Simulation summary

Calculations on the aqueous cleavage of the Ge-Si bond of GeH(OH)2-SiH3 (a cluster model of SiGe) by F⁻ with NH4⁺ (3 further explicit waters, etchant at 1 mol/L, its parts already together, associative path) with PBE0-D3(BJ)/SMD//B3LYP-D4 (remark: this method missed its lab check; the change with temperature is unreliable; ωB97M-V's barriers for Ge and SiGe are far above those from measured etch rates) yield a lg(k/s⁻¹) per bond from Eyring theory at 80 °C and c(preassociated etchant) = 1 mol/L of -8.7.

With r²SCAN, we obtain for yttrium replacing Hf at the (-111) twin boundary in monoclinic HfO<sub>2</sub> (substituting for Hf 2.0 Å from the boundary plane, charge -1, one solute atom per 1.32 nm²) (remark: not checked against measurements; no finite-size charge correction; the two grains differ in potential) a ΔE<sub>seg</sub> from a substitutional site in bulk HfO<sub>2</sub> (negative = attractive) of -0.37 eV.

Calculations on an added Sn atom in a-ZrO<sub>2</sub> (charge +1, Fermi level at mid-gap, mean over cells' lowest sites) with r²SCAN (remark: not checked against measurements; a learned potential made the glass; charge or spin leaves the guest in some cells) yield an E<sub>sol</sub> (ref. bulk Sn) of 1.41 eV and an E<sub>sol</sub> vs. isolated Sn atom of -1.72 eV.

With PBEsol ΔSCF on r²SCAN geometries, we obtain for Ge on Y's site next to a vacancy of O in cubic Y2O3 (space group Ia-3) (charge +3, on the Y site with 6 O at 2.25 to 2.33 Å, atom: Y with 5 O at 2.12 to 2.43 Å, 2.5 Å from the defect) (remark: such values missed their lab check, which had only other elements) an Y 3d binding energy shift with respect to the corresponding site in the pristine bulk of 1.10 eV and an Y 3d core-level binding energy shift relative to the average over Y sites in the perfect crystal of 1.18 eV.

Calculations on an O atom (bonded to 3 Ga; 3.66 Å from the defect) at an O vacancy holding two H (charge +2; as one H on metal and a hydroxyl; the missing O was bonded to 3 Ga; nearest metals Ga at 1.7 Å, Ga at 2.1 Å, Ga at 2.9 Å, Ga at 3.3 Å and Ga at 3.4 Å) in amorphous Ga2O3 with r²SCAN (remark: not checked against measurements; a learned potential made the glass; without the cell's charged background, about 0.2 eV higher per unit of positive charge; with the core hole its sign may differ) yield an initial-state chemical shift of the O 1s binding energy from its mean in the defect-free film of 0.70 eV and an O 1s binding energy shift without final-state effects, relative to the same atom in the absence of the defect of 0.15 eV.

Calculations on a complex of silicon replacing zirconium and chlorine replacing oxygen in m-ZrO<sub>2</sub> (charge +1, on the O site with 3 Zr at 2.05 to 2.16 Å) with r²SCAN yield an average Bader charge of 2 O atoms 2.0 Å from the defect center of -1.42 e, a Bader atomic charge at a single O site (distance to defect centre: 2.1 Å) of -1.46 e, a Bader atomic charge at a single O site (distance to defect centre: 2.2 Å) of -1.46 e, a Bader atomic charge at a single O site (distance to defect centre: 2.8 Å) of -1.28 e, a Bader atomic charge at a single O site (distance to defect centre: 2.9 Å) of -1.48 e and an average Bader charge of 2 Zr atoms 3.2 Å from the defect center of 2.66 e.

Calculations on an O atom (bonded to 4 In; 3.16 Å from the defect) at two interstitial H from a split H2 (charge 0; as one H on metal and a hydroxyl; the metals nearest to either H are In at 1.9 Å, In at 2.0 Å, In at 2.5 Å, In at 2.6 Å and In at 2.7 Å) in amorphous In-Ga-Zn oxide (In:Ga:Zn = 10:1:1) with LAK on r²SCAN geometries (remark: such values missed their lab check; a learned potential made the glass) yield an oxygen-17 quadrupolar coupling C_Q of 2.27 MHz.

With r²SCAN on r²SCAN+rVV10 geometries, we obtain for a surface O atom (bonded to H and 2 La, and to Ta of the adsorbate; donating an H bond to O; level with the adsorbate-free surface's top heavy atom) beside the adsorbed product of the step O-H* + Ta(NtBu)(NEt2)3 → O-Ta(NtBu)(NEt2)2* + HNEt2 on hydroxylated hexagonal La<sub>2</sub>O<sub>3</sub>(0001) surface at a coverage of 10.0 OH nm⁻² (coverage 0.83 per nm²) (remark: one of several forms of this termination; the surface is metastable, as it has a lower form; the product may have lower forms; a little less sure, as it converged slowly) a Bader charge of O with the core hole (hole charge included) of -0.86 e.

Calculations on interstitial silver in GaN (charge +1, atom: Ga with 4 N at 1.86 to 2.11 Å, 1 Ag at 2.29 Å and 3 Ga at 2.58 to 2.68 Å, part of the defect) with r²SCAN ΔSCF (remark: such values missed their lab check, which had only other elements) yield a ΔBE(Ga 2p) vs. defect-free bulk of 1.15 eV, an initial-state Ga 2p binding-energy shift with respect to the pristine crystal of 1.34 eV and a final-state relaxation contribution to the Ga 2p BE shift from the perfect-lattice value of -0.19 eV.

With r²SCAN, we obtain for a free-standing (101) nanofilm (thickness 1.27 nm) of Os<sub>2</sub>Al<sub>3</sub> (space group I4/mmm) (21 atomic layers, both faces Al-terminated and cut 0.59 Å above the next Al layer) (remark: magnetic here, unlike the bulk, perhaps spuriously; functionals differ widely on its moments) a N(E<sub>F</sub>) of 0.295 states/(eV atom).

Calculations on the reaction SiCl* + H* → HCl* + Si* on Ni-terminated δ-Ni2Si(100) (axes b < a < c) precovered with 15.3 Si per nm² (1.05 nm² cell) with r²SCAN+rVV10//rev-vdW-DF2 (remark: the same calculation in rev-vdW-DF2 missed its lab check on clean surfaces' barriers; the barrier may be too high, as the path starts above the reactants' lowest state; it binds differently on the clean surface) yield a TS energy shift, covered minus clean surface, gas-referenced of 1.28 eV.

Calculations on rutile-type TiO<sub>2</sub> with 3 P and 1 Li substituted on the Ti sublattice per 16-formula-unit cell (lowest arrangement found, stress-free, space group P1) with DD-PBE0 on r²SCAN+rVV10 geometries (remark: not checked against measurements; the rutile cell can't hold a distortion that may lower it) yield a calculated E<sub>g</sub> of 3.89 eV.

With ωB97X-D3(BJ), we obtain for vapor-phase N<sub>2</sub>H<sub>4</sub> addition to MoOCl<sub>3</sub> producing Mo(NH<sub>2</sub>NH)(OH)Cl<sub>3</sub> an entropy of activation at 298 K and 1 bar (doublet pathway, from separated reactants) of -193.5 J/(mol K) and a zero-point energy correction to the activation enthalpy from separated reactants (doublet pathway) of -2.9 kJ/mol.

Calculations on interstitial K in Si2CN4 (space group Aea2) with DD-RSH-CAM yield a nearest-neighbor K-C distance (charge state +1) of 2.62 angstrom.

Calculations on the band of the Si-H stretch of SiH bonded to three Si (the lower in wavenumber of 2 such; one mode per cell) at the reacting site after the step Si-H* + Mo(NtBu)2(NMe2)2 → Si-Mo(NtBu)2(NMe2)* + HNMe2 on H-terminated Si(100)-(2×1) (one H per dimer atom) (1.2 nm² cell) with rev-vdW-DF2 (remark: not checked against measurements; the product may have lower forms) yield an out-of-plane IR intensity per cell of 14 km/mol.

Calculations on Ni on Mg's site in MgO (space group Fm-3m) (charge +2, atom: Mg with 6 O at 2.04 to 2.35 Å, 4.3 Å from the defect) with HSE06 ΔSCF on r²SCAN geometries (remark: such values missed their lab check, which had only other elements; the frozen core may make Mg's shifts 10 to 20% too large) yield a ΔBE(Mg 2p) vs. defect-free bulk of 0.80 eV.

With r²SCAN, we obtain for interstitial H in amorphous In2O3 (in cells of 150 atoms) (charge +1, as a hydroxyl whose O is bonded to In at 2.14 Å, In at 2.18 Å, In at 2.53 Å, with the next O 1.51 Å from H) (remark: a learned potential made the glass; this method's wavenumbers just missed their lab check) a calculated harmonic O-H stretch frequency of 2607 1/cm, an O–H bond distance of 1.019 angstrom and a net Bader charge of H of 0.60 e.

Calculations on a Hf atom (bonded to 5 O at 1.96 to 2.17 Å; 6.1 Å from the defect's centre; 1.2 Å into the monoclinic HfO2 from the interface) at an O vacancy with added 2 H (charge +4; 0.5 Å into the amorphous SiO2 from the interface) in a stack of monoclinic HfO2(001) on amorphous SiO2 with HSE06 ΔSCF (remark: atoms' shifts narrowly missed their lab check; one small model of the interface; atoms move off their sites; the passivant doesn't stay bonded at the defect; the frozen core made Hf's shifts 21% too large in test molecules) yield a Hf 4f XPS peak shift on the binding-energy scale, measured from the mean position inside the defect-free monoclinic-phase HfO<sub>2</sub> of 1.55 eV.

Calculations on an added Ru atom in a-As<sub>2</sub>Se<sub>3</sub> (charge 0, mean over cells' lowest sites) with r²SCAN+rVV10 on r²SCAN geometries (remark: not checked against measurements; a learned potential made the glass; the guest binds to a flaw of the glass in some cells) yield an E<sub>sol</sub> (ref. bulk Ru) of -0.37 eV and an E<sub>sol</sub> vs. isolated Ru atom of -7.04 eV.

With rev-vdW-DF2, we obtain for one Pt adatom on a diamond(111) surface whose top C atoms each carry one H (remark: the same calculation in r2SCAN+rVV10 missed its lab check on metal adatoms; it has partly or wholly broken a bond of the surface) an energy of adsorption from the free atom (negative for stable adsorption) of -2.661 eV.

Calculations on hydrogen interstitial (H_i) in a-Ga-Sn-Zn-O with Ga:Sn:Zn = 1:2:4 (mean over sites) with HSE06 (relaxed in HSE06) (remark: a learned potential made the glass; probably too shallow; leaves out levels buried in the valence band, so may be too shallow) yield an occupied Kohn-Sham level of H relative to the CBM, charge state -1 of -2.09 eV.

With transition-state theory on rev-vdW-DF2//r²SCAN+rVV10, we obtain for the reaction O-W(NtBu)2(NMe2)* + H2O2 → O-W(NtBu)2(OOH)* + HNMe2 (co-reactant's ligand exchange; following O-H* + W(NtBu)2(NMe2)2 → O-W(NtBu)2(NMe2)* + HNMe2; the grafted W is bonded to one O of the surface) on α-cristobalite SiO<sub>2</sub>(101) surface with 4.9 single silanol groups/nm² (1.63 nm² cell) (remark: r2SCAN+rVV10 missed its lab check on barriers; the products lie above the transition state) a log_10 k(300 °C) for barrier crossing by the adsorbed reactant (k in s⁻¹) of 7.9 and a log_10 k(400 °C) for barrier crossing by the adsorbed reactant (k in s⁻¹) of 8.5.

Calculations on gaseous La(NH2)(OEt)2 (name: amidodiethoxolanthanum) with binary-encounter-Bethe (BEB) theory on Hartree-Fock orbitals with an ωB97M-V threshold (remark: not checked against measurements) yield a 10 eV total electron ionisation (EI) cross-section of 0.300 Å², a 12 eV total electron ionisation (EI) cross-section of 1.07 Å², a 15 eV total electron ionisation (EI) cross-section of 3.05 Å², a 20 eV total electron ionisation (EI) cross-section of 7.57 Å², a 30 eV total electron ionisation (EI) cross-section of 14.2 Å² and a 50 eV total electron ionisation (EI) cross-section of 20.3 Å².

Calculations on the cleavage of the Ge–Ge bond in the Ge cluster model GeH<sub>2</sub>(GeH<sub>3</sub>)-GeH<sub>3</sub> by aqueous HF<sub>2</sub>⁻ (1 further explicit water, etchant at 1 mol/L, direct path with no adduct) with B3LYP-D4/C-PCM (remark: this method missed its lab check; a lower path may exist; with so few waters the barrier may be far off; ωB97M-V's barriers for Ge and SiGe are far above those from measured etch rates) yield a free energy rise between the two structures that determine the ωB97M-V barrier (25 °C) of 157.1 kJ/mol.